Simulation summary

| Crystal | Case | Theory | Remark | Initial-state Ga 1s core-level shift (CLS) from the mean Ga binding energy in the defect-free film [eV] | Defect-induced initial-state shift in the Ga 1s binding energy of the same atom [eV] |
|---|---|---|---|---|---|
| amorphous InGaZnO4 (cooled at 3 K/ps) | Ga atom (with a share of the trapped electrons; neighbours O at 1.86, 1.89 and 2.14 Å; nearest metal Zn at 2.49 Å; 1.63 Å from the defect) at an O vacancy (charge 0; the missing O was bonded to 1 In, 1 Ga and 2 Zn; nearest metals Ga at 1.6 Å, Zn at 1.9 Å, Zn at 2.5 Å, In at 2.5 Å and Ga at 3.5 Å) | DFT-r2SCAN | not checked against measurements; a learned potential made the glass; with the core hole its sign may differ | -0.28 | -0.16 |
| amorphous Ga2O3 | Ga atom (bonded to 5 O; to 4 O without the defect; 3.32 Å from the defect) at an O vacancy (charge 0; the missing O was bonded to 3 Ga; nearest metals Ga at 1.5 Å, Ga at 1.6 Å, Ga at 2.5 Å, Ga at 3.3 Å and Ga at 3.3 Å) | DFT-r2SCAN | not checked against measurements; a learned potential made the glass; with the core hole its sign may differ | -0.09 | -0.04 |
| amorphous 4:2:3 indium-gallium-zinc oxide | Ga atom (bonded to 4 O; 2.80 Å from the defect) at interstitial H (charge -1; as H on metal; nearest metals In at 1.9 Å, Ga at 2.0 Å, Ga at 2.1 Å, Ga at 2.8 Å and Zn at 3.4 Å) | DFT-r2SCAN | not checked against measurements; a learned potential made the glass; usually not the lowest form at this charge; without the cell's charged background, about 0.2 eV higher per unit of positive charge; with the core hole its sign may differ | -0.20 | 0.01 |
| amorphous 1:3:6 indium-gallium-zinc oxide | Ga atom (bonded to 4 O; 3.61 Å from the defect) at interstitial H (charge -1; as H on metal; nearest metals Zn at 1.6 Å, Zn at 1.7 Å, Zn at 2.7 Å, Zn at 3.0 Å and Zn at 3.0 Å) | DFT-r2SCAN | not checked against measurements; a learned potential made the glass; usually not the lowest form at this charge; without the cell's charged background, about 0.2 eV higher per unit of positive charge; with the core hole its sign may differ | -0.16 | 0.00 |
| amorphous 1:3:2 indium-gallium-zinc oxide | Ga atom (neighbours O at 1.83, 1.84 and 1.84 Å; H at 1.57 Å; nearest metal Ga at 3.07 Å; 1.57 Å from the defect) at an O vacancy holding two H (charge +2; as one H on metal and a hydroxyl; the missing O was bonded to 2 Ga and 1 Zn; nearest metals Ga at 1.7 Å, Zn at 1.9 Å, Ga at 2.5 Å, Ga at 3.1 Å and In at 3.5 Å) | DFT-r2SCAN | not checked against measurements; a learned potential made the glass; without the cell's charged background, about 0.2 eV higher per unit of positive charge; with the core hole its sign may differ | -0.01 | 0.20 |